Calculated properties

Task: estimate the PET-OMat-S (machine-learned potential) result for Pt2Co (Immm) (using the RhPt2 cell parameters).
Answer: minimum optical phonon frequency ω_min at the Γ point (imaginary modes negative) 82.94 1/cm

Q: What does PBEsol give for Zr2CAs (P6_3/mmc)?
A: The minimum optical phonon frequency ω_min at the Γ point (imaginary modes negative) is 100.8 1/cm, the ρ_ph(300 K) in the ab plane is 56.62 μΩ·cm, the phonon-limited resistivity along the c axis at 300 K is 59.45 μΩ·cm, the electron-phonon coupling constant λ is 1.044 and the electronic MFP λ_e (T = 300 K) is 2.417 nm.